Simulation summary

Formula; Theory; Remark; d_TS(Ru-F), breaking bond [Å]; F–H distance in the transition state, forming bond [Å]; Absolute value of the transition-state imaginary frequency, frozen slab [cm^-1]; net Bader charge on the adsorbate in the activated complex [e]; Zero-point energy correction to the forward activation energy [eV]
reaction RuF2* + H* → RuF* + HF* on the Al/Ru-terminated RuAl(110) surface; rev-vdW-DF2; "the saddle is only one stage's, and another may be higher; DFT didn't follow the whole path"; 2.15; 1.23; 994; -1.29; -0.05